DFT results

DFT (r2SCAN) gives Y2CoSi3 (yttrium cobalt silicide) (space group P6/mmm) an elastic constant C11 of 268 GPa, an elastic constant C12 of 73.4 GPa, an elastic constant C13 of 49.6 GPa, an elastic constant C33 of 158 GPa and an elastic constant C44 of 68.1 GPa.
DFT (r2SCAN) predicts that Hf4NiCuP2 (hafnium nickel copper phosphide) (space group Pm) has an elastic constant C44 of 134 GPa, an elastic constant C55 of 95.5 GPa, an elastic constant C66 of 112 GPa, an elastic constant C15 of -6.5 GPa, an elastic constant C25 of 7.9 GPa and an elastic constant C35 of -13.9 GPa.
DFT (r2SCAN) gives the Mg-Pt-Al compound MgPtAl2 (space group Cmcm) an elastic constant C44 of 36.1 GPa, an elastic constant C55 of 72.7 GPa and an elastic constant C66 of 52.0 GPa.
r²SCAN+U gives Ca2CrRuO6 (calcium chromium ruthenium oxide) (space group P2_1/c) an elastic constant C46 of 1.6 GPa.
DFT (r2SCAN) predicts that the Y-Mg-In compound Y5Mg4In (space group P4/mmm) has an elastic constant C11 of 66.6 GPa, an elastic constant C12 of 37.1 GPa, an elastic constant C13 of 38.2 GPa, an elastic constant C33 of 66.5 GPa, an elastic constant C44 of 50.3 GPa and an elastic constant C66 of 48.1 GPa.
r²SCAN+rVV10 gives C6H9F6NdO9 (space group P-1) an elastic constant C24 of 3.1 GPa, an elastic constant C25 of -1.9 GPa, an elastic constant C26 of -2.2 GPa, an elastic constant C34 of -2.1 GPa, an elastic constant C35 of -1.5 GPa and an elastic constant C36 of -4.3 GPa.
DFT (r2SCAN) gives TiCuP2 (space group P4/nmm) an elastic constant C11 of 243 GPa, an elastic constant C12 of 89.8 GPa, an elastic constant C13 of 90.4 GPa, an elastic constant C33 of 213 GPa, an elastic constant C44 of 67.1 GPa and an elastic constant C66 of 83.0 GPa.
DFT (r2SCAN) gives NZP-type BaTi4P6O24 an elastic constant C15 of -1.9 GPa.